Computed values

With r²SCAN+rVV10, we obtain for Sr3As4 (space group #43) an energy of formation of -1.16 eV/atom.
Calculations on a (112)-oriented surface of Al2Zn2La (space group #139) with RPBE yield an adsorption energy of OH by RPBE of -0.82 eV, an adsorption energy of Cl by RPBE of -1.53 eV and an adsorption energy of Cl less that of OH by RPBE of -0.715 eV.
Calculations on a (121)-oriented surface of PtCo4 (space group #87) with r²SCAN+rVV10 yield a surface energy of 2.35 J/m2.
With r²SCAN, we obtain for Ni6LaSi4 (space group #187) a bulk modulus of 175 GPa.
With r²SCAN, we obtain for Mn3Ga2Al2 (space group I4/mmm) a net moment of 0.49 μB/atom.
With r²SCAN+rVV10, we obtain for Ga3Ho (space group #194) an energy of formation of -0.59 eV/atom.
Calculations on a (001)-oriented surface of ScB4 (space group #127) with r²SCAN yield a work function of 3.81 eV.
With r²SCAN, we obtain for AlZr2N (space group #194) a net moment of 0.00 μB/atom.
With r²SCAN, we obtain for Al5Cu2Ca (space group #71) a net moment of 0.00 μB/atom.
With the study of doping limits (r²SCAN, against HSE06's band edges), we obtain for AlGa2AsTe3 (space group #9) a p-type doping limit above the valence-band top of -0.05 eV and a n-type doping limit below the conduction-band bottom of 0.45 eV.
With r²SCAN, we obtain for a (100)-oriented surface of NaCl-type vanadium monohydride a surface energy of 2.01 J/m2.
With HSE, we obtain for Cu2SrS2 (space group #164) a net moment of 0.00 μB/atom.